DFT results

CaHOF (R3m), +1.6% biaxial strain in the (0001) plane | DFT (PBEsol) | energy relative to the unstrained structure: 2.686 meV atom⁻¹ | average in-plane normal stress (+ tensile, − compressive): 1.978 GPa
tetragonal AlGaBeSe₄ (I4̄), (001) biaxial strain, ε = -1.6% | PET-OMAD-S (machine-learned potential) | energy relative to the unstrained structure: 2.595 meV atom⁻¹ | average in-plane normal stress (+ tensile, − compressive): -1.218 GPa
tetragonal ordered MgSe₀.₄Te₀.₆ (I4̄m2), -0.8% uniaxial strain parallel to [001] | DFT-LDA | energy relative to the unstrained structure: 0.070 meV atom⁻¹ | axial stress under uniaxial loading (tensile positive): -0.170 GPa
orthorhombic Li₃Cl₂At (Imm2), (001) biaxial strain, ε = +1.2% | r2SCAN meta-GGA | energy relative to the unstrained structure: 0.323 meV atom⁻¹ | average in-plane normal stress (+ tensile, − compressive): 0.175 GPa
3R-molybdenum disulfide, +2% [11̄00] uniaxial strain, lateral dimensions fixed | r2SCAN+D3(BJ) | energy relative to the unstrained structure: 5.015 meV atom⁻¹ | axial stress under uniaxial loading (tensile positive): 4.417 GPa
trigonal Al₆P₃AsSb₂ (P3m1), +1% uniaxial strain parallel to [0001] | r2SCAN meta-GGA | energy relative to the unstrained structure: 1.072 meV atom⁻¹ | axial stress under uniaxial loading (tensile positive): 1.450 GPa
tetragonal bismuth oxyselenide (I4/mmm), +1% [100] uniaxial strain, lateral dimensions fixed | DFT (PBEsol) | energy relative to the unstrained structure: 0.916 meV atom⁻¹ | axial stress under uniaxial loading (tensile positive): 1.600 GPa
A-type yttrium oxide (P3̄m1), +0.75% uniaxial strain parallel to [11̄00] | r2SCAN meta-GGA | energy relative to the unstrained structure: 0.172 meV atom⁻¹ | axial stress under uniaxial loading (tensile positive): 0.584 GPa
trigonal Al₆P₂AsSb₃ (P3m1), (112̄0) biaxial strain, ε = -1.5% | optB88-vdW | energy relative to the unstrained structure: 4.742 meV atom⁻¹ | average in-plane normal stress (+ tensile, − compressive): -1.943 GPa
Mg2Cd3S5 (R-3m), -1% biaxial strain in the (10-10) plane | PET-OMAD-S+D3(BJ) (machine-learned potential) | energy relative to the unstrained structure: 1.787 meV atom⁻¹ | average in-plane normal stress (+ tensile, − compressive): -1.582 GPa
tetragonal CuZn₂ (P4/nmm), (001) biaxial strain, ε = -3.6% | r2SCAN meta-GGA (remark: doubtful) | energy relative to the unstrained structure: 1.715 meV atom⁻¹
trigonal magnesium oxide (P3m1), under +1.2% shear between [11̄00] and [112̄0] | AM05 | energy relative to the unstrained structure: 0.236 meV atom⁻¹ | τ: 0.506 GPa
orthorhombic InTlS (Cmcm), (001) biaxial strain, ε = -1.6% | PET-OMAD-S (machine-learned potential) | energy relative to the unstrained structure: 3.566 meV atom⁻¹ | average in-plane normal stress (+ tensile, − compressive): -1.401 GPa
In3GaSe4 (R3m), +1.6% uniaxial strain along [11-20] | r2SCAN+D3(BJ)-ATM | energy relative to the unstrained structure: 1.422 meV atom⁻¹ | axial stress under uniaxial loading (tensile positive): 0.989 GPa
hexagonal CuLuO₂ (P6₃/mmc), (101̄0) plane strained biaxially by -1.5%, remaining dimensions unchanged | DFT (PBEsol) | energy relative to the unstrained structure: 7.532 meV atom⁻¹ | average in-plane normal stress (+ tensile, − compressive): -5.819 GPa
delafossite CuLaO₂, +2% uniaxial strain parallel to [112̄0] | WC | energy relative to the unstrained structure: 2.699 meV atom⁻¹ | axial stress under uniaxial loading (tensile positive): 2.488 GPa